We ran GAM on the (11-20) face of RbScTe2 (space group P63/mmc, hexagonal) (10.6 Å film) and found that its E_vac − E_CBM is 2.96 eV. When the (100) surface of HgZnTe2 (space group Pmn21) (6.6 Å film) is calculated with HISS+SOC, the VBM depth below vacuum is 5.64 eV.